r²SCAN+rVV10 run on a-SiO2 (1.4 free OH nm⁻²), etch step (*O)3SiF + HF(g) + HF(g) → (*O)2SiF2 + *OH + HF(g) (HF breaking the Si-O back bond, with a second HF as the proton's relay), 1.45 nm² slab cell, reaction at the Si with starting bonds of 1.58 Å to F and 1.63, 1.63 and 1.65 Å to O, of which the 1.65 Å one is cleaved (remark: this method missed its lab check on barriers; a lower path may exist; one patch of a glass that a learned potential made; one site of one small amorphous model; other bonds change too; the surface is metastable, as it has a lower form) finished: ΔE_TS vs. isolated reactants = 0.15 eV, E(TS) − E(adsorbed products) = 2.78 eV
optB88-vdW//r²SCAN+rVV10 run on clean W(110), reaction AcOH → C2H3O2* + H* (by C-H scission; AcOH = acetic acid), 1.13 nm² periodic slab model (remark: r2SCAN+rVV10 missed its lab check on barriers) finished: saddle-point energy relative to the isolated reactants = -0.84 eV
HSE06-D3(BJ)//r²SCAN+rVV10 run on amorphous Al2O3 with 7.2 OH per 100 Å² of surface, reaction O-H* + MoO2Cl2 → O-MoO2Cl* + HCl at a full inhibitor layer of ethanethiol (bound by EtSH + OH* → C2H5S* + H2O; 4.5 per nm²), 1.11 nm² periodic slab model (remark: not checked against measurements; an unconfirmed saddle; one patch of a glass that a learned potential made; the slab has a lower form) finished: saddle-point energy relative to the isolated reactants = 0.28 eV, ΔE‡ (from the adsorbed state) = 1.42 eV
r²SCAN+rVV10 run on amorphous HfO2 with 6.7 OH per 100 Å² of surface, reaction O-H* + Hf(MeCp)2Me(OMe) → O-Hf(MeCp)2Me* + MeOH (Hf(MeCp)2Me(OMe) = methoxo(methyl)bis(methylcyclopentadienyl)hafnium) at a full inhibitor layer of bis(dimethylamino)dimethylsilane (bound by SiMe2(NMe2)2 + H* → SiC4H12N* + C2H7N; 1.7 per nm²), 1.19 nm² periodic slab model (remark: not checked against measurements; a surface atom is drawn up, over an unknown barrier; from a constrained structure, not a true saddle; one patch of a glass that a learned potential made) finished: saddle-point energy relative to the isolated reactants = 1.18 eV, ΔE‡ (from the adsorbed state) = 1.89 eV, TS energy on the inhibited surface relative to that on the uninhibited surface, each at its best site = 1.89 eV
HSE06-D3(BJ)//r²SCAN+rVV10 run on a-Si3N4 with 4.3 NH2/nm² and 4.3 NH/nm², reaction [C11H19O2]* + Ru(tmm)(CO)3 → [C11H19O2]Ru(tmm)(CO)2* + CO (Ru(tmm)(CO)3 = tricarbonyl(trimethylenemethane)ruthenium) at a full inhibitor layer of 2,2,6,6-tetramethyl-3,5-heptanedione (enol) (bound by Hthd + NH2* → C11H19O2* + NH3; 1.7 per nm²), 1.16 nm² periodic slab model (remark: not checked against measurements; an unconfirmed saddle; its edge-sharing tetrahedra may be unusually reactive; one patch of a glass that a learned potential made; the slab has a lower form) finished: saddle-point energy relative to the isolated reactants = 2.10 eV, ΔE‡ (from the adsorbed state) = 2.61 eV
rev-vdW-DF2//r²SCAN+rVV10 run on bare TiN(100), reaction [C4H10N]* + MoCl5 → Cl* + [C4H10N]MoCl4 at a full inhibitor layer of butylamine (bound by BuNH2 → C4H10N* + ½ H2; 5.6 per nm²), 1.78 nm² cell (remark: not checked against measurements; from a constrained structure, not a true saddle; the top may be a constrained point on the way into the layer) finished: saddle-point energy relative to the isolated reactants = -0.26 eV
rev-vdW-DF2//r²SCAN+rVV10 run on clean Ru(0001), reaction Ru(EtCp)2 → C14H17Ru* + H* (by C-H scission; Ru(EtCp)2 = bis(ethylcyclopentadienyl)ruthenium) at a full inhibitor layer of acetylacetone (enol) (bound by Hacac → C5H7O2* + ½ H2; 2.5 per nm²), 1.57 nm² periodic slab model (remark: not checked against measurements; from a constrained structure, not a true saddle; the inhibitors move aside, over an unknown barrier) finished: saddle-point energy relative to the isolated reactants = 0.26 eV, ΔE‡ (from the adsorbed state) = 1.11 eV, TS energy on the inhibited surface relative to that on the uninhibited surface, each at its best site = 2.09 eV
rev-vdW-DF2//r²SCAN+rVV10 run on clean C54-TiSi2(001), reaction Hf(NMe2)4 → C8H23HfN4* + H* (by C-H scission; Hf(NMe2)4 = tetrakis(dimethylamido)hafnium) at a full inhibitor layer of butylphosphonic acid (bound by BuPO3H2 → PC4H10O3* + H*; 3.8 per nm²), less one molecule per cell,, 1.57 nm² periodic slab model (remark: not checked against measurements; the slab has a lower form) finished: saddle-point energy relative to the isolated reactants = 0.45 eV, ΔE‡ (from the adsorbed state) = 1.26 eV, TS energy on the inhibited surface relative to that on the uninhibited surface, each at its best site = 2.70 eV, E(adsorbed products) − E(separated reactants) = -0.07 eV
rev-vdW-DF2//r²SCAN+rVV10 run on bare Mo(110), reaction HfCl4 → HfCl3* + Cl* at a full inhibitor layer of ethanol (bound by EtOH → C2H5O* + ½ H2; 5.9 per nm²), 1.54 nm² cell (remark: not checked against measurements; a higher saddle may lie on the way; from a constrained structure, not a true saddle; includes a rearrangement of the surface; the inhibitors move aside, over an unknown barrier; the top may be a constrained point on the way into the layer) finished: saddle-point energy relative to the isolated reactants = 0.56 eV, TS energy on the inhibited surface relative to that on the uninhibited surface, each at its best site = 3.40 eV
rev-vdW-DF2//r²SCAN+rVV10 run on clean Cu(111), reaction RuO4 → RuO3* + O* at a full inhibitor layer of pivalic acid (bound by tBuCOOH → C5H9O2* + ½ H2; 3.4 per nm²), 1.48 nm² periodic slab model (remark: not checked against measurements; from a constrained structure, not a true saddle; the inhibitors move aside, over an unknown barrier) finished: saddle-point energy relative to the isolated reactants = -1.46 eV, ΔE‡ (from the adsorbed state) = 0.85 eV, TS energy on the inhibited surface relative to that on the uninhibited surface, each at its best site = 0.34 eV